MS2 gives Sc3Zn4Si2 in P-62m a DOS near EF (about ±0.4 eV) of 0.337 states/eV per atom. DFT (PBEsol) gives TaMn5 in No. 65 a net magnetization of 0.64 μB per atom. v2-sregTM predicts that Rb2PdPtO4(010) in No. 38 (12.1 Å film) has a DOS near EF (about ±0.2 eV) of 0.745 states/eV per atom. SCAN+rVV10 gives V2FeS4 in No. 6 a computed band gap of 0.00 eV. HSE06 hybrid DFT predicts that the neutral Si vacancy in CaPdAlSi2 in No. 119 (45-atom cell) has a DOS near EF (about ±0.4 eV) of 0.202 states/eV per atom. r2SCAN meta-GGA predicts that TaMoWAl in I4/mmm has an incompressibility of 205 GPa. DFT-LDA predicts that a Bi substitutional on Sn in HfSnS2Se2 in No. 164 (1 in 4) (remark: doubtful) has a cell spin magnetic moment of 0.350 μ_B and a largest atomic spin magnetic moment of 0.038 μ_B. r2SCAN+D3(BJ)-ATM gives a neutral N vacancy in Sc3AlN2 in P63/mmc (48-atom cell) a DOS near EF (about ±0.4 eV) of 0.369 states/eV per atom. HSE06 hybrid DFT gives Hf5VRu4(110) in No. 123 (9.1 Å film) a computed band gap of 0.00 eV. In experiments on undoped MgGeP2 (sphalerite, F-43m), the band gap is 2.0 eV. WC gives a Bi substitutional on P in chalcopyrite magnesium germanium phosphide (1 in 20) a computed widest band gap in the vicinity of the Fermi level of 1.228 eV and a computed energy separation between the highest filled and lowest empty states of 1.228 eV. HSE06 hybrid DFT gives HfTa2Nb2C5(100) in No. 12 (10.6 Å film) (remark: doubtful: it includes the strain energy of another functional's geometry) an E_surf of 2.44 J/m2. DFT (PBEsol) predicts that the neutral Ba vacancy in BaPt2CuGa4 in No. 166 (32-atom cell) has a DOS near EF (about ±0.4 eV) of 0.373 states/eV per atom. r2SCAN+D3(BJ) predicts that an As substitutional on Se in TaMoS3Se in No. 160 (1 in 4) has a DOS near EF (about ±0.4 eV) of 0.526 states/eV per atom. HSE06 hybrid DFT predicts that a Ca substitutional on Zn in hexagonal zinc sulphide (1 in 18) (remark: doubtful: it includes the strain energy of another functional's geometry) has a ΔE_sub of -1.62 eV. HSE06 hybrid DFT predicts that Nb4CrN5(100) in No. 87 (3.4 Å film) has a DOS near EF (about ±0.2 eV) of 0.281 states/eV per atom and an electron spin polarization in an energy window around EF of -33.59 %. TASK predicts that a two-dimensional (2D) nanosheet of ordered GeS1.5Se0.5 has an ionization energy of 6.20 eV. HSE06 hybrid DFT predicts that a Pb substitutional on Sb in ZrRhSb in No. 216 (12.5% Pb) has a computed energy separation between the highest filled and lowest empty states of 0.000 eV. DFT (PBEsol) predicts that a Se substitutional on O in Sr4NiO6 in No. 167 (8.33% Se) (remark: doubtful: the moment doesn't fit the electron count, so bands are partly filled on this k-mesh) has a cell spin magnetic moment of 0.667 μ_B and a largest atomic spin magnetic moment of 0.262 μ_B. SCAN gives a neutral Ir vacancy in IrInO4 in I41md (24-atom cell) a DOS near EF (about ±0.4 eV) of 0.516 states/eV per atom. DFT-LDA predicts that the neutral Cd vacancy (site 1 of 3) in ordered Cd0.75Zn0.25S0.5Te0.5 in No. 6 (32-atom cell, from the pure elements) (remark: doubtful: it includes the strain energy of another functional's geometry) has a defect formation enthalpy ΔHf of 3.20 eV. r2SCAN meta-GGA predicts that Sr3Cu2Sn4 in No. 12 has a minimum interatomic distance of 2.533 Å. r2SCAN+D3(BJ) gives a Sb substitutional on S (site 4 of 4) in V2TaMoS8 in No. 187 (1 in 24) a ΔE_sub of 2.65 eV. r2SCAN+D3(BJ)-ATM predicts that a two-dimensional (2D) nanosheet of ordered Hf0.5Zr0.5STe in No. 10 (1 layer) (remark: doubtful) has a vacuum work function of 5.07 eV. PBEsol+DMFT gives an Al substitutional on Ge in Ti4Co7Ge6 in No. 229 (1 in 12) a largest screened d-shell local moment in the paramagnetic phase of 0.155 μ_B and a largest instantaneous d-electron local moment of 1.611 μ_B. rMS-RPBEl predicts that FrCrN2 in No. 227 has a DOS near EF (about ±0.4 eV) of 0.402 states/eV per atom. r2SCAN meta-GGA predicts that ordered Sr2.5Ca0.5Zn2(110) in No. 123 (10.9 Å film) has an average nearest-neighbor distance of 3.266 Å, a film thickness measured between the outermost atomic centers of 8.605 Å and a minimum interatomic distance of 3.137 Å. DFT (PBEsol) gives ZrVCuAgGa4 in Pmm2 a computed band gap of 0.00 eV. DFT (PBEsol) gives La substituting for U in UCoAs2 in P4/nmm (1 in 8) a ΔE_sub of -1.07 eV. MACE-MPA-0 (machine-learned potential) gives LaZnIn in No. 12 an incompressibility of 52 GPa. MN15-L gives a Ta substitutional on Zr in MgZrPd in No. 157 (1 in 9) a DOS near EF (about ±0.4 eV) of 0.900 states/eV per atom. BEEF-vdW predicts that a Cd substitutional on In (site 2 of 4) in Ni6CuIn5 in No. 187 (1 in 15) has a DOS near EF (about ±0.4 eV) of 0.632 states/eV per atom. HISS predicts that La3NiSn(10-10) in No. 194 (12.8 Å film) has a computed band gap of 0.00 eV.